DFT results

Task: estimate the DFT-PBEsol result for CdK2S4Si (No. 121).
Answer: hole effective mass mh* harmonically averaged over directions 1.473 m_e

Task: estimate the optB88-vdW result for C7H5P (Pc) (remark: doubtful).
Answer: hole effective mass mh* harmonically averaged over directions 3.370 m_e